DFT results

Q: What does HSE06 on r²SCAN geometries give for a Ga atom (bonded to 4 O; 3.55 Å from the defect) at interstitial H (charge +1; as a hydroxyl; nearest metals Ga at 2.3 Å, Zn at 2.6 Å, In at 2.6 Å, Zn at 3.1 Å and Zn at 3.4 Å) in underdense amorphous InGaZnO4 of density 5.24 g/cm³ (remark: such values missed their lab check; a learned potential made the glass)?
A: The ⁷¹Ga NMR quadrupolar coupling parameter C_Q is 12.9 MHz.